Computed values

When a neutral Si vacancy (site 1 of 4) in MoSi4C5 [P3m1] (40-atom cell, from the pure elements) is calculated with r2SCAN, the formation energy is 5.22 eV. We ran PET-OMat-S (machine-learned potential) on a neutral Ta vacancy in ZrTa3C4 [Pm-3m] (32-atom cell, from the pure elements) and found that its formation energy is 4.46 eV. We ran PBEsol on a neutral Ta vacancy in Ta2BP [R-3m] (28-atom cell, from the pure elements) and found that its formation energy is 4.12 eV. We ran rev-vdW-DF2 on a neutral Te-on-Mo antisite in 2H-MoTe2 [P63/mmc] (24-atom cell, Te-rich) and found that its formation energy is 2.46 eV. We ran MACE-MPA-0 (machine-learned potential) on the neutral point defect V_Se in orthorhombic ordered PbS0.5Se0.5 [Pmmm] (+0.75% biaxial strain in the (100) plane (cubic {110}), 32-atom supercell, referenced to the pure elements) and found that its formation energy is 2.17 eV. When the neutral point defect V_Si (site 1 of 2) in trigonal Ge2Si [P3m1] (24-atom simulation cell, Ge-rich chemical potentials) is calculated with LDA (remark: doubtful: it includes the strain energy of another functional's geometry), the formation energy is 2.57 eV. We ran PBE+D3 on the neutral point defect Zn_i in wurtzite zinc telluride [P6_3mc] (36-atom simulation cell, Zn-rich chemical potentials) (remark: doubtful: it includes the strain energy of another functional's geometry) and found that its formation energy is 1.93 eV. We ran PET-OMat-S (machine-learned potential) on a neutral Si interstitial in GeSi3 [Amm2] (under +0.75% of biaxial strain in the (11-20) plane, 32-atom cell, Ge-rich) and found that its formation energy is 3.05 eV. When the neutral point defect H_i in rhombohedral IrCuAl4 [R-3m] (24 atoms per supercell, pure elements as reference) is calculated with PBEsol (remark: doubtful: it includes the strain energy of another functional's geometry), the formation energy is 0.23 eV. When the neutral point defect Ge_Sn in trigonal GeSiCSn [P3m1] (36 atoms per supercell, pure elements as reference) is calculated with LDA, the formation energy is 0.21 eV. We ran PBEsol on a neutral Te vacancy in PbSnSTe [R3m] (28-atom cell, from the pure elements) and found that its formation energy is 1.94 eV. We ran LDA on the neutral point defect V_Ge (4-fold site) in rhombohedral ordered Ge2.5Si0.5N4 [R-3m] (28 atoms per supercell, pure elements as reference) (remark: doubtful: it includes the strain energy of another functional's geometry) and found that its formation energy is 8.62 eV.